Computed values

[MACE-MPA-0+D3(BJ) (machine-learned potential)] cuprite-type Ag2O, +2.4% shear strain between [001] and [110]: strain-induced change in total energy = -0.018 meV/atom, τ = -0.011 GPa
[MEAM (force field)] tetragonal NiAl7 intermetallic [I4/mmm], +3.6% biaxial strain in the (001) plane, other dimensions held: strain-induced change in total energy = 23.43 meV/atom, average of the two in-plane principal stresses (tension taken as positive) = 6.311 GPa
[SevenNet-l3i5 (machine-learned potential)] orthorhombic Hf2WTaO8 (hafnium tungsten tantalum oxide) [Cmmm], -3% biaxial strain in the (001) plane: strain-induced change in total energy = 24.88 meV/atom, average of the two in-plane principal stresses (tension taken as positive) = -10.71 GPa
[CHGNet 0.3.0 (machine-learned potential)] tetragonal Ta4MoWCo2 intermetallic [P4/mmm], +2.25% biaxial strain in the (110) plane: strain-induced change in total energy = 5.989 meV/atom, average of the two in-plane principal stresses (tension taken as positive) = 2.718 GPa
[SevenNet-l3i5 (machine-learned potential)] trigonal TaSiC2 [P3m1], -1.2% uniaxial strain along [0001]: strain-induced change in total energy = 1.334 meV/atom, uniaxial stress σ (positive in tension) = -2.889 GPa
[Tersoff (force field)] cubic C [Fd-3m], +1% biaxial strain in the (001) plane, other dimensions held: strain-induced change in total energy = 4.196 meV/atom, average of the two in-plane principal stresses (tension taken as positive) = 11.61 GPa
[MACE-MPA-0 (machine-learned potential)] rhombohedral Li2TaNbO6 (lithium tantalum niobium oxide) [R-3], +1% uniaxial strain along [11-20]: strain-induced change in total energy = 0.748 meV/atom, uniaxial stress σ (positive in tension) = 2.181 GPa
[PET-OMat-S (machine-learned potential)] orthorhombic Ag6ZnSi (silver zinc silicide) [Pmm2], +0.75% biaxial strain in the (001) plane: strain-induced change in total energy = 0.612 meV/atom, average of the two in-plane principal stresses (tension taken as positive) = 0.735 GPa
[MACE-MPA-0 (machine-learned potential)] tetragonal Nb2CuCo intermetallic [P4/mmm], -3% uniaxial strain along [110], other dimensions held: strain-induced change in total energy = 8.619 meV/atom, uniaxial stress σ (positive in tension) = -6.443 GPa
[optB88-vdW] monoclinic GaInPAs [Pm], +2.4% biaxial strain in the (100) plane: strain-induced change in total energy = 7.422 meV/atom, average of the two in-plane principal stresses (tension taken as positive) = 1.873 GPa
[MACE-MPA-0+D3(BJ) (machine-learned potential)] trigonal ZrHfS3Se [P3m1], +2.4% biaxial strain in the (0001) plane: strain-induced change in total energy = 12.10 meV/atom, average of the two in-plane principal stresses (tension taken as positive) = 3.402 GPa
[PBE+D3] trigonal AlSbO4 [P3_121], +3% biaxial strain in the (0001) plane, other dimensions held: strain-induced change in total energy = 4.732 meV/atom, average of the two in-plane principal stresses (tension taken as positive) = 1.610 GPa
[GFN1-xTB (tight binding)] Ga4AlP2As3 [R3m], +1% biaxial strain in the (0001) plane, other dimensions held: strain-induced change in total energy = 2.146 meV/atom, average of the two in-plane principal stresses (tension taken as positive) = 1.442 GPa
[MACE-MPA-0 (machine-learned potential)] tetragonal BaFe2S4 (barium iron sulfide) [I4/m], -1.5% uniaxial strain along [001]: strain-induced change in total energy = 1.514 meV/atom, uniaxial stress σ (positive in tension) = -1.602 GPa
[PET-OMat-S (machine-learned potential)] monoclinic CuNi3Sn2Bi intermetallic [Cm], -1% uniaxial strain along [001]: strain-induced change in total energy = 0.334 meV/atom, uniaxial stress σ (positive in tension) = -0.657 GPa
[MACE-MPA-0 (machine-learned potential)] Hg3Zn5S8 [P3m1], +2% biaxial strain in the (0001) plane: strain-induced change in total energy = 6.011 meV/atom, average of the two in-plane principal stresses (tension taken as positive) = 2.070 GPa
[PET-MAD-S 1.6 (machine-learned potential)] monoclinic TiGe2O6 [C2], +0.75% biaxial strain in the (001) plane: strain-induced change in total energy = 0.257 meV/atom, average of the two in-plane principal stresses (tension taken as positive) = 0.367 GPa
[PET-MAD-S 1.6 (machine-learned potential)] hexagonal Pd6Ge2Si [P-62m], +3.6% biaxial strain in the (0001) plane, other dimensions held: strain-induced change in total energy = 39.53 meV/atom, average of the two in-plane principal stresses (tension taken as positive) = 10.97 GPa
[MACE-MPA-0 (machine-learned potential)] tetragonal TiNbN2 (titanium niobium nitride) [P4/mmm], +1.6% uniaxial strain along [001]: strain-induced change in total energy = 4.015 meV/atom, uniaxial stress σ (positive in tension) = 7.546 GPa
[PBEsol] orthorhombic MnCoPdNi intermetallic [Pmm2], +3% biaxial strain in the (001) plane (remark: doubtful): strain-induced change in total energy = 23.33 meV/atom
[PBEsol] orthorhombic ordered Mg0.625Cd0.375S [P222], +1% uniaxial strain along [100]: strain-induced change in total energy = 0.188 meV/atom, uniaxial stress σ (positive in tension) = 0.285 GPa
[SevenNet-0 (machine-learned potential)] forsterite (Mg2SiO4) [Pnma], -1.6% uniaxial strain along [100]: strain-induced change in total energy = 1.271 meV/atom, uniaxial stress σ (positive in tension) = -2.396 GPa
[PBEsol] orthorhombic PTaO4 [Cmmm], +2% uniaxial strain along [010]: strain-induced change in total energy = 8.118 meV/atom, uniaxial stress σ (positive in tension) = 13.61 GPa
[GFN1-xTB (tight binding)] Ga3Al3NAs5 [Pmm2], -0.8% biaxial strain in the (001) plane: strain-induced change in total energy = 0.798 meV/atom, average of the two in-plane principal stresses (tension taken as positive) = -0.778 GPa
[PET-OMat-S (machine-learned potential)] cubic MoCo2 intermetallic [Fd-3m], +2.4% biaxial strain in the (001) plane: strain-induced change in total energy = 16.11 meV/atom, average of the two in-plane principal stresses (tension taken as positive) = 8.624 GPa
[PET-OMAD-S (machine-learned potential)] thortveitite-type In2Si2O7, +2.25% biaxial strain in the (100) plane, other dimensions held: strain-induced change in total energy = 12.45 meV/atom, average of the two in-plane principal stresses (tension taken as positive) = 7.030 GPa
[SevenNet-0 (machine-learned potential)] trigonal ordered HgS0.5Se0.5 [P3m1], -3% biaxial strain in the (0001) plane: strain-induced change in total energy = 11.21 meV/atom, average of the two in-plane principal stresses (tension taken as positive) = -2.061 GPa
[PBEsol] monoclinic Ga5P2As2Sb [Cm], -1.5% biaxial strain in the (001) plane: strain-induced change in total energy = 4.623 meV/atom, average of the two in-plane principal stresses (tension taken as positive) = -2.101 GPa
[PBEsol] In5P4Sb [R3m], -1% biaxial strain in the (0001) plane: strain-induced change in total energy = 2.141 meV/atom, average of the two in-plane principal stresses (tension taken as positive) = -1.265 GPa
[SevenNet-l3i5 (machine-learned potential)] orthorhombic TiNbO4 (titanium niobium oxide) [Pmn2_1], +1.2% biaxial strain in the (100) plane: strain-induced change in total energy = 3.162 meV/atom, average of the two in-plane principal stresses (tension taken as positive) = 3.652 GPa
[PET-OMAD-S (machine-learned potential)] tetragonal BaPbZr2O6 (barium lead zirconium oxide) [P4/mmm], -0.8% uniaxial strain along [001]: strain-induced change in total energy = 0.822 meV/atom, uniaxial stress σ (positive in tension) = -2.292 GPa
[PBE+D3(BJ)] hexagonal TaMo3Se8 (tantalum molybdenum selenide) [P-6m2], -0.8% biaxial strain in the (0001) plane: strain-induced change in total energy = 1.950 meV/atom, average of the two in-plane principal stresses (tension taken as positive) = -1.768 GPa